First-principles data

| formula | space group | system | method | density of states within about 0.4 eV of the Fermi level [states/eV per atom] |
|---|---|---|---|---|
| β-ditantalum nitride | - | - | AM05 | 0.381 |
| Zn4CuCa2Si3 | C222, orthorhombic | substitutional Sn impurity at the Si site (SnSi) (4-fold site), 1 in 9 | DFT (r2SCAN) | 0.244 |